Calculations on a shorted capacitor of polar (Pca21) Hf0.5Zr0.5O2 (001) between Ti-ended TiN(111) electrodes (8 cation planes thick, ordered alloy, at +1% biaxial strain, rock-salt TiN strained to fit the film, abrupt single-domain model, polarization counted from cubic fluorite, planes counted from the interface that the polarization points away from) with r2SCAN+rVV10 (remark: not checked against measurements) yield an out-of-plane polar cation-anion offset in cation plane 2 of 0.26 Å, an out-of-plane polar cation-anion offset in cation plane 3 of 0.27 Å, an out-of-plane polar cation-anion offset in cation plane 4 of 0.27 Å, an out-of-plane polar cation-anion offset in cation plane 5 of 0.27 Å, an out-of-plane polar cation-anion offset in cation plane 6 of 0.27 Å and an out-of-plane polar cation-anion offset in cation plane 7 of 0.26 Å.
Calculations on a shorted metal-ferroelectric-metal structure of Pca2_1 Hf0.5Zr0.5O2(001) with O-terminated RuO2(100) as top and bottom electrodes (8 cation planes thick, ordered alloy, rutile RuO2 strained to fit the film, abrupt single-domain model, polarization counted from cubic fluorite, with 1/2 O removed for each outermost cation at its top interface, polarized away from the top interface, planes counted from the interface that the polarization points away from) with r2SCAN+rVV10 (remark: not checked against measurements) yield an out-of-plane polar cation-anion offset in cation plane 2 of 0.31 Å, an out-of-plane polar cation-anion offset in cation plane 3 of 0.27 Å, an out-of-plane polar cation-anion offset in cation plane 4 of 0.28 Å, an out-of-plane polar cation-anion offset in cation plane 5 of 0.28 Å, an out-of-plane polar cation-anion offset in cation plane 6 of 0.27 Å and an out-of-plane polar cation-anion offset in cation plane 7 of 0.26 Å.